Calculated properties

Gd3ScC (Pm-3m) / DFT (PBEsol) / bulk modulus 60 GPa
ZrPd3Si2 (P6/mmm) / HISS / V/N 15.8 Å^3/atom